Q: What does r²SCAN's bands fitted to HSE06's (with spin-orbit coupling) give for Be2AsN3 [Imm2] (temperature: 300, bands: hse06, carriers: holes, doping: 19)?
A: The E_CBM − E_VBM of the bands used (HSE06+SOC) is 3.94 eV.

Task: estimate the r²SCAN+D4 result for LiY2NCl2 [P-3m1].
Answer: atomic volume 17.5 Å3/atom

Q: What does r²SCAN, of the electrons alone, at long wavelengths give for Ca2Zr7O16 [P-1]?
A: The birefringence Δn is 0.030 and the n is 2.136.

Task: estimate the DFT (r2SCAN) result for Co3BeSi4 [R3].
Answer: formation energy per atom -0.23 eV per atom

Task: estimate the DFT (r2SCAN) result for Hf6C3N4 [No. 146].
Answer: crystallographic density D_x 11.53 g cm⁻³, energy relative to competing phases 201 meV atom⁻¹ and atomization energy per atom 7.53 eV per atom

Q: What does hybrid DFT (HSE06) give for BaLaY3Si3O13 [No. 4]?
A: The aa component of the lattice thermal conductivity tensor at 300 K (phonon Boltzmann equation, DFT-HSE06) is 1.45 W/m·K, the HSE06-BTE κ_l ∥ b at 300 K is 1.40 W/m·K, the HSE06 lattice thermal conductivity κ_lat in the c direction at 300 K from the phonon Boltzmann equation is 1.30 W/m·K, the HSE06 BTE mean free path Λ_50 at 50% thermal conductivity accumulation at 300 K is 10.3 nm, the isotropic average of κ_l at 300 K in the absence of isotopic disorder (HSE06 Boltzmann transport calculation) is 1.38 W/m·K and the four-phonon scattering rate normalized to the total rate for heat-carrying phonons at 300 K (BTE at the HSE06 level) is 12.4 %.

Q: What does hybrid DFT (HSE06) give for MgZnTi2O6 [R3]?
A: The theoretical energy gap is 4.98 eV.

Q: What does DFT (PBEsol) give for LiCa3La3Mg6Au8Te6 [No. 129]?
A: The crystallographic density D_x is 7.87 g cm⁻³, the energy relative to competing phases is 37 meV atom⁻¹ and the D(E_F) is 0.29 per eV per atom.

Q: What does DFT (r2SCAN) give for the (010) surface of CoFe2S3 [Imm2]?
A: The surface energy is 0.51 J/m².

Q: What does DFT (r2SCAN) give for indium gallium selenide (In3GaSe3) [No. 58]?
A: The bulk modulus B_0 is 28 GPa.

Q: What does strained cells' stresses (r²SCAN) give for LiNbO3-type zinc metagermanate [No. 161] (temperature: 300, bands: hse06, carriers: electrons, doping: 19)?
A: The longitudinal modulus M passed to AMSET is 379 GPa.

Q: What does DFT (r2SCAN) give for 2H-NaTaS2?
A: The bulk modulus B_0 is 88 GPa.

Q: What does Boltzmann equation in r²SCAN give for BeGaBO4 [No. 148]?
A: The relative coherence contribution to the lattice thermal conductivity at 300 K (BTE, r2SCAN) is 4.58 %, the κ_L,max/κ_L,min at 300 K (r2SCAN, BTE) is 1.48, the r2SCAN BTE phonon thermal conductivity κ_ph in the direction of poorest heat conduction at 300 K is 11.35 W/m·K, the mean phonon Γ/ω at 300 K (r2SCAN BTE) is 0.87 % and the mean κ_lat at T = 300 K obtained by solving the phonon Boltzmann equation with r2SCAN force constants is 13.18 W/m·K.

Q: What does MPB, on r²SCAN with the gap of HSE06 give for AgGeSbSe3 [P21/c]?
A: The smallest centre-to-centre separation of a waveguide pair at λ = 1550 nm is 1167 nm.

Task: estimate the DFT (r2SCAN) result for the (001) surface of indium titanium selenide (In2TiSe5) [No. 12].
Answer: E_vac − E_VBM 5.90 eV

Q: What does Boltzmann equation in r²SCAN give for K3Li2AlGe2S8 [No. 1] (temperature: 300)?
A: The average κ_L (r2SCAN, 300 K) is 0.50 W/m·K, the r2SCAN BTE phonon thermal conductivity κ_ph in the direction of poorest heat conduction at 300 K is 0.31 W/m·K, the κ_L,max/κ_L,min at 300 K (r2SCAN, BTE) is 2.44, the mean phonon Γ/ω at 300 K (r2SCAN BTE) is 6.80 % and the relative coherence contribution to the lattice thermal conductivity at 300 K (BTE, r2SCAN) is 46.12 %.

Q: What does DFT (r2SCAN) give for Li2MgHfNb2W3O18 [P3]?
A: The bulk modulus B_0 is 106 GPa.

Q: What does hybrid DFT (HSE06) give for hafnium tungstate [No. 15]?
A: The theoretical energy gap is 4.37 eV.

Q: What does DFT (r2SCAN) give for AlB2-type NbB2 [P6/mmm]?
A: The atomic volume is 9.2 Å3/atom.

Task: estimate the hybrid DFT (HSE06) result for BaHo2NiO5 [Immm] (remark: 4f levels left out).
Answer: theoretical minimum direct energy gap 3.85 eV

Q: What does strained cells' stresses (r²SCAN+rVV10) give for BiNb3SbTe5 [No. 42] (temperature: 600, bands: hse06, carriers: holes, doping: 19)?
A: The longitudinal modulus M passed to AMSET is 191 GPa.

Task: estimate the r²SCAN0 result for rubidium rhenium oxide (Rb3ReO5) [No. 2].
Answer: electronic contribution to the dielectric constant 2.51, lowest zone-center optical phonon frequency 19 cm-1 and ω_max(Γ) with LO–TO splitting 932 cm-1

Task: estimate the DFT (r2SCAN) result for tungsten manganese cobalt boride (W2MnCoB2) [No. 31].
Answer: formation energy per atom -0.34 eV per atom

Task: estimate the r²SCAN+D4 result for platinum gallium vanadium telluride (PtGa2V2Te7) [No. 156].
Answer: formation energy per atom -0.48 eV per atom

Q: What does DFT (r2SCAN) give for titanium molybdenum chromium carbide (Ti2Mo3CrC6) [No. 156]?
A: The atomic volume is 9.8 Å3/atom.

Task: estimate the DFT (r2SCAN) result for CaAs2O6 [No. 193].
Answer: atomic volume 11.5 Å3/atom

Task: estimate the DFT (r2SCAN) result for the (20-21) surface of Cr4C3N [P-6m2] (no spin).
Answer: surface energy 3.54 J/m²

Q: What does DFT (PBEsol) give for the (111) surface of TiMnCo4Zn2 intermetallic [No. 123]?
A: The WF is 4.42 eV.

Task: estimate the DFT (r2SCAN) result for ScTiH3 [P4/nmm].
Answer: atomic volume 9.3 Å3/atom

Task: estimate the G0W0 with spin-orbit coupling result for sodium mercury phosphide (Na4HgP2) [No. 166].
Answer: theoretical energy gap 2.03 eV

Task: estimate the HSEsol result for yttrium copper zinc arsenide (YCuZnAs2) [No. 156].
Answer: atomic volume 19.1 Å3/atom

Q: What does r²SCAN0 give for SrPrIO6 [No. 163] (remark: 4f levels left out)?
A: The theoretical energy gap is 5.88 eV.